Calculated properties

We ran TASK on an O vacancy near the interface of orthorhombic HfO2(100) on amorphous SiO2 (0.3 Å into the orthorhombic HfO2 from interface 1, at a site bonded to 2 Hf + 1 Si) (remark: one site in one model; the same calculation in HSE06 missed its lab check) and found that its trap energy above the o-HfO₂ valence band maximum, +2/0 transition is 3.38 eV, its trap energy above the o-HfO₂ valence band maximum, 0/-1 transition is 4.66 eV and its trap energy above the o-HfO₂ valence band maximum, -1/-2 transition is 4.61 eV.